Computed values

With r2SCAN meta-GGA, we obtain for ICl (P21/c) a cohesive energy per atom of 1.48 eV per atom.
Calculations on L21 Pd2ZrAl with r2SCAN meta-GGA yield a cohesive energy per atom of 5.20 eV per atom.
Calculations on BaSnS2 (P2_1/c) with r²SCAN+rVV10 yield a cohesive energy per atom of 4.49 eV per atom.
With r2SCAN meta-GGA, we obtain for Ca2ZnSi2O7 (P-42_1m) a cohesive energy per atom of 5.90 eV per atom.
Experimentally, RbF (Fm-3m) has a cohesive energy of 169.8 kcal/mol. With diffusion Monte Carlo, we obtain for rock-salt RbF (Fm-3m) (on the r2SCAN structure) a cohesive energy per atom of 3.70 eV per atom.
Calculations on Cs3Nb2AsSe11 (Cc) with r2SCAN meta-GGA yield a cohesive energy per atom of 3.59 eV per atom.
Experiment gives LiH (Fm-3m) a cohesive energy of 112.5 kcal/mol (298 K). With r2SCAN meta-GGA, we obtain for LiH (Fm-3m) a cohesive energy per atom of 2.42 eV per atom.
In experiments on AgI (phase not stated), the cohesive energy is 108.3 kcal/mol. With r2SCAN meta-GGA, we obtain for wurtzite AgI a cohesive energy per atom of 2.37 eV per atom.
Measurements on PtS (P42/mmc) find a cohesive energy of 921 kJ/mol (heats of formation). With r2SCAN meta-GGA, we obtain for PtS (P42/mmc) a cohesive energy per atom of 4.84 eV per atom.
Calculations on CeOs4P12 (Im-3) with r²SCAN+rVV10 yield a cohesive energy per atom of 5.50 eV per atom.
With r²SCAN+rVV10, we obtain for Heusler Co2TiSn (Fm-3m) a cohesive energy per atom of 4.99 eV per atom.
With r2SCAN meta-GGA, we obtain for tetragonal LaOCl (P4/nmm) a cohesive energy per atom of 6.20 eV per atom.